At the vdW-DF-C09 level, La2Al2Se3S [Pm, monoclinic] (remark: doubtful: it includes the strain energy of another functional's geometry) shows an energy of mixing ΔE_mix (reference states: LaAlSe2 and LaAlS2, both in space group P21/m) of 12.26 meV per atom. At the DFT (r2SCAN) level, TaNi2B2 [I4/mmm, tetragonal] (on the lattice of HfNi2B2) shows a ρλ figure of merit for c-axis transport of 5.344 10⁻¹⁶ Ω m². According to hybrid DFT (HSE06), NiWSe4 [P2/c, monoclinic] has an average volume per atom of 18.7 Å3/atom. According to hybrid DFT (HSE06), CsLiPdF6 [P312, trigonal] has a computed lowest direct band-gap energy E_dir of 4.748 eV. At the SOGGA11-X level, SnI3 [C2/m, monoclinic] shows a computed bandgap energy of 4.00 eV. According to r2SCAN+SOC, Mg2Cd5S7 [R3m, rhombohedral] (remark: doubtful: it includes the strain energy of another functional's geometry) has a heat of formation of -1.06 eV/atom. According to DFT (LDA), GeAs2Te4 [R-3m] (remark: without LO-TO splitting) has a highest-frequency Γ mode without LO–TO splitting of 199 cm⁻¹. At the r2SCAN+rVV10 level, ordered Ba0.5Sr0.5Au2 [Immm, orthorhombic] shows a heat of formation of -0.75 eV/atom. According to PET-OMAD-S (machine-learned potential), ordered AlP0.5As0.5 [P3m1, trigonal] (+2.4% biaxial strain in the (0001) plane) has an average volume per atom of 22.4 Å3/atom. At the hybrid DFT (HSE06) level, CdTl4Sb4Se [R3m, rhombohedral] shows an average volume per atom of 35.6 Å3/atom. According to SevenNet-0 (machine-learned potential), ZrMo2B2 [I4/mmm, tetragonal] has a lowest optical-branch frequency at the BZ center (negative for an imaginary mode) of 80.65 cm⁻¹. At the DFT (r2SCAN) level, SrAgIn [Imm2, orthorhombic] (-0.75% biaxial strain in the (001) plane) shows a lowest optical-branch frequency at the BZ center (negative for an imaginary mode) of 54.94 cm⁻¹.